Calculated properties

Within PBE0-D3(BJ), gaseous YCp2(NHMe) is found to have a dipole moment of 0.49 D, an E(HOMO) of -5.86 eV, a calculated HOMO–LUMO gap of 4.74 eV, a zero-point vibrational energy of 579.0 kJ mol⁻¹, a standard-state entropy at 298 K of 486 J/(mol K) and a harmonic frequency of the mode with the highest IR intensity of 790 cm-1.
Within ωB97M-V without VV10//ωB97X-D3(BJ), gaseous MoOF2 (name: difluorooxomolybdenum) is found to have a dipole moment of 0.17 D.
Within scalar-relativistic r²SCAN, an isolated pair of neutral Cl and Cd atoms (lowest electronic state found, positive if the Cd end is positive) is found to have a permanent dipole moment (PDM) at R = 1.3 Å of -0.03 D, a permanent dipole moment (PDM) at R = 1.4 Å of 0.03 D, a permanent dipole moment (PDM) at R = 1.5 Å of 0.16 D, a permanent dipole moment (PDM) at R = 1.6 Å of 0.35 D, a permanent dipole moment (PDM) at R = 1.8 Å of 0.93 D and a permanent dipole moment (PDM) at R = 2 Å of 1.72 D.
gaseous BH2N(CH3)2 was studied in PBE0-D3(BJ), where its electric dipole moment equals 1.97 D, its HOMO energy (E_HOMO) equals -7.44 eV, its calculated HOMO-LUMO gap equals 7.25 eV, its ZPE equals 275.4 kJ mol⁻¹ and its S_m° (T = 298 K) equals 289 J/(mol K).
gaseous Zn(NMe2)2 was studied in PBE0-D3(BJ), where its dipole moment equals 0.02 D, its E(HOMO) equals -5.71 eV, its calculated HOMO–LUMO gap equals 5.30 eV, its zero-point vibrational energy equals 426.5 kJ mol⁻¹, its standard-state entropy at 298 K equals 416 J/(mol K) and its harmonic frequency of the mode with the highest IR intensity equals 2952 cm-1.
Within ωB97X-D3(BJ), gaseous Mo(Si(OSiH3)3)Cl4 is found to have a dipole moment of 3.85 D.
Within PBE0-D3(BJ), gaseous GeCl2(OiPr)2 is found to have a dipole moment of 2.46 D, an E(HOMO) of -8.43 eV, a calculated HOMO–LUMO gap of 7.32 eV, a zero-point vibrational energy of 525.4 kJ mol⁻¹, a standard-state entropy at 298 K of 527 J/(mol K) and a harmonic frequency of the mode with the highest IR intensity of 1003 cm-1.
Within scalar-relativistic r²SCAN, an isolated neutral Xe–Ta atom pair (lowest state found, positive when the dipole vector (− to +) points toward Ta) is found to have a permanent dipole moment (PDM) at R = 1.5 Å of -0.26 D, a permanent dipole moment (PDM) at R = 1.6 Å of -0.36 D, a permanent dipole moment (PDM) at R = 1.8 Å of -0.31 D, a permanent dipole moment (PDM) at R = 2 Å of -0.70 D, a permanent dipole moment (PDM) at R = 2.2 Å of -1.15 D and a permanent dipole moment (PDM) at R = 2.4 Å of -1.53 D.
Within ωB97M-V without VV10//ωB97X-D3(BJ), gaseous tBuF (name: tert-butyl fluoride) is found to have a dipole moment of 1.99 D and a static isotropic electronic polarizability α_iso of 7.98 Å³.
gaseous MgCl(NEtMe) was studied in PBE0-D3(BJ), where its dipole moment equals 2.56 D, its E(HOMO) equals -5.72 eV, its calculated HOMO–LUMO gap equals 4.70 eV, its zero-point vibrational energy equals 289.7 kJ mol⁻¹, its standard-state entropy at 298 K equals 384 J/(mol K) and its harmonic frequency of the mode with the highest IR intensity equals 2945 cm-1.
Within ωB97M-V without VV10//ωB97X-D3(BJ), gaseous Nb(SH)4 (name: tetrakis(sulfanyl)niobium) is found to have a dipole moment of 1.23 D.
Within scalar-relativistic r²SCAN, an isolated pair of neutral He and Mn atoms (lowest electronic state found, positive if the Mn end is positive) is found to have a permanent dipole moment (PDM) at R = 0.25 Å of 0.49 D, a permanent dipole moment (PDM) at R = 0.3 Å of 0.56 D, a permanent dipole moment (PDM) at R = 0.35 Å of 0.98 D, a permanent dipole moment (PDM) at R = 0.4 Å of 1.24 D, a permanent dipole moment (PDM) at R = 0.45 Å of 1.53 D and a permanent dipole moment (PDM) at R = 0.5 Å of 1.77 D.
Within scalar-relativistic r²SCAN, an isolated neutral Na–La atom pair (lowest state found, positive when the dipole vector (− to +) points toward La) is found to have a permanent dipole moment (PDM) at R = 0.2 Å of -1.09 D, a permanent dipole moment (PDM) at R = 0.25 Å of -1.79 D, a permanent dipole moment (PDM) at R = 0.3 Å of -3.75 D, a permanent dipole moment (PDM) at R = 0.35 Å of -3.36 D, a permanent dipole moment (PDM) at R = 0.4 Å of -2.78 D and a permanent dipole moment (PDM) at R = 0.45 Å of -1.10 D.
Within ωB97M-V without VV10//ωB97X-D3(BJ), gaseous AlH2(NMe3) (name: dihydrido(trimethylamine)aluminium) is found to have a dipole moment of 5.27 D.
an isolated neutral Pd–Xe atom pair (lowest state found, positive when the dipole vector (− to +) points toward Xe) was studied in scalar-relativistic r²SCAN, where its permanent dipole moment (PDM) at R = 0.8 Å equals 1.62 D, its permanent dipole moment (PDM) at R = 0.9 Å equals -0.34 D, its permanent dipole moment (PDM) at R = 1 Å equals 1.71 D, its permanent dipole moment (PDM) at R = 1.1 Å equals 0.83 D, its permanent dipole moment (PDM) at R = 1.2 Å equals -0.34 D and its permanent dipole moment (PDM) at R = 1.3 Å equals -1.16 D.
Within PBE0-D3(BJ), gaseous Ta(NEt)(OMe)3 is found to have a dipole moment of 1.09 D, an E(HOMO) of -6.84 eV, a calculated HOMO–LUMO gap of 6.53 eV, a zero-point vibrational energy of 514.8 kJ mol⁻¹, a standard-state entropy at 298 K of 539 J/(mol K) and a harmonic frequency of the mode with the highest IR intensity of 1168 cm-1.